[r2SCAN ΔSCF on r2SCAN+rVV10 geometries] clean RuAl(110) slab, surface Ru atom (bonded to 6 Al and 4 Ru, and to Cl of the adsorbate; 0.1 Å above the adsorbate-free surface's top heavy atom; one of 2 alike) beside adsorbed atomic Cl, coverage 1.00 per nm² (remark: its lab check passed, but had no case like this): Ru 3d5/2 core-level shift with respect to the substrate line = -0.01 eV, initial-state Ru 3d5/2 chemical shift referenced to the substrate signal = 0.14 eV, final-state (screening) contribution to the Ru 3d5/2 binding energy shift from the substrate line = -0.15 eV